N12-SX gives the (100) surface of Pb5S4Te in Immm (8.5 Å film) a calculated min. direct gap of 1.331 eV.